DFT results

| formula | system | method | remark | dissociation energy at 0 K [eV] |
|---|---|---|---|---|
| the gas-phase dissociation InMe2(OH2) → InMe2 + H2O | - | ωB97M-V//ωB97X-D3(BJ) | not checked against measurements | 0.30 |
| gas-phase dissociation Ge(vinyl)4 → Ge(vinyl)3 + C2H3 | - | r²SCAN-D4//ωB97X-D3(BJ) | not checked against measurements | 3.27 |
| gas-phase dissociation InMe(NMe2)2 → In(NMe2)2 + CH3 | - | r²SCAN-D4//ωB97X-D3(BJ) | not checked against measurements | 2.25 |
| gas-phase bond fission of AsHBr yielding AsBr + H | - | B2GP-PLYP-D3(BJ)//ωB97X-D3(BJ) | not checked against measurements | 2.66 |
| gas-phase bond fission of IrCl2Br yielding IrClBr + Cl | - | CCSD(T)//ωB97X-D3(BJ) | not checked against measurements | 2.48 |
| the gas-phase dissociation Te(SH)2 → Te(SH) + SH | - | r²SCAN-D4//ωB97X-D3(BJ) | not checked against measurements | 2.13 |
| the gas-phase dissociation GeBr4 → GeBr3 + Br | - | ωB97M-V//ωB97X-D3(BJ) | not checked against measurements | 2.97 |
| the gas-phase dissociation BH2 → BH + H | - | ωB97M-V//ωB97X-D3(BJ) | not checked against measurements | 3.46 |
| GeH(OH)3 → GeH(OH)2 + OH (gas phase) | - | ωB97M-V//ωB97X-D3(BJ) | not checked against measurements | 4.46 |
| gas-phase dissociation AlMeBr2 → AlMeBr + Br | - | CCSD(T)//ωB97X-D3(BJ) | not checked against measurements | 4.37 |
| gas-phase dissociation PhCHO → C7H5O (SMILES O=[C]c1ccccc1) + H | parent molecule: benzaldehyde | CCSD(T)//ωB97X-D3(BJ) | not checked against measurements | 3.86 |
| gas-phase bond fission of BClBr yielding BBr + Cl | - | B2GP-PLYP-D3(BJ)//ωB97X-D3(BJ) | not checked against measurements | 3.62 |
| the gas-phase dissociation CFI2 → CI2 + F | - | r²SCAN-D4//ωB97X-D3(BJ) | not checked against measurements | 4.45 |
| the gas-phase dissociation FeF3 → FeF2 + F | - | r²SCAN-D4//ωB97X-D3(BJ) | not checked against measurements | 3.94 |
| the gas-phase dissociation Ir(EtCp)(C2H4)2 → Ir(EtCp)(C2H4) + C2H4 | - | PBE0-D3(BJ)//ωB97X-D3(BJ) | not checked against measurements | 2.17 |
| Sn(NH2)4 → Sn(NH2)3 + NH2 (gas phase) | - | PBE0-D3(BJ)//ωB97X-D3(BJ) | not checked against measurements | 2.96 |
| gas-phase dissociation Si(iPr)F2 → Si(iPr)F + F | - | PBE0-D3(BJ)//ωB97X-D3(BJ) | not checked against measurements | 5.25 |
| the gas-phase dissociation InMe(OH) → InMe + OH | - | ωB97M-V//ωB97X-D3(BJ) | not checked against measurements | 2.44 |
| the gas-phase dissociation GaH2(OtBu) → GaH2 + OtBu | - | CCSD(T)//ωB97X-D3(BJ) | not checked against measurements | 4.23 |
| gas-phase dissociation EtCpH → C6H7 (SMILES [CH2]C1=CC=CC1) + CH3 | parent molecule: 1-ethylcyclopentadiene | r²SCAN-D4//ωB97X-D3(BJ) | not checked against measurements | 2.49 |
| gas-phase dissociation SbH2(SiMe3) → SbH2 + SiMe3 | - | ωB97M-V//ωB97X-D3(BJ) | not checked against measurements | 2.65 |
| gas-phase bond fission of GaH2F yielding GaH2 + F | - | CCSD(T)//ωB97X-D3(BJ) | not checked against measurements | 5.74 |
| the gas-phase dissociation MoCl2(CO)3 → MoCl2(CO)2 + CO | - | r²SCAN-D4//ωB97X-D3(BJ) | not checked against measurements; a ground state's spin is unsure | 1.06 |
| gas-phase bond fission of InCl2(NH3) yielding InCl(NH3) + Cl | - | PBE0-D3(BJ)//ωB97X-D3(BJ) | not checked against measurements | 2.35 |
| gas-phase bond fission of WO2Br2 yielding WOBr2 + O | - | r²SCAN-D4//ωB97X-D3(BJ) | not checked against measurements; a ground state's spin is unsure | 7.30 |
| gas-phase bond fission of SiCl2(NiPr2) yielding SiCl(NiPr2) + Cl | - | B2GP-PLYP-D3(BJ)//ωB97X-D3(BJ) | not checked against measurements | 2.70 |
| Cu(OAc)2 → Cu(OAc) + OAc (gas phase) | - | B2GP-PLYP-D3(BJ)//ωB97X-D3(BJ) | not checked against measurements | 3.02 |
| gas-phase dissociation SiMe3(NC4H8) → SiMe2(NC4H8) + CH3 | ligand: pyrrolidino | B2GP-PLYP-D3(BJ)//ωB97X-D3(BJ) | not checked against measurements | 3.78 |
| gas-phase dissociation Co(OMe)2 → Co(OMe) + OCH3 | - | B2GP-PLYP-D3(BJ)//ωB97X-D3(BJ) | not checked against measurements; a ground state's spin is unsure | 4.07 |
| gas-phase bond fission of GeCl3Br yielding GeCl3 + Br | - | B2GP-PLYP-D3(BJ)//ωB97X-D3(BJ) | not checked against measurements | 3.19 |
| gas-phase bond fission of RhClBr yielding RhCl + Br | - | CCSD(T)//ωB97X-D3(BJ) | not checked against measurements | 2.64 |
| gas-phase bond fission of ZrHCl2 yielding ZrCl2 + H | - | CCSD(T)//ωB97X-D3(BJ) | not checked against measurements | 3.11 |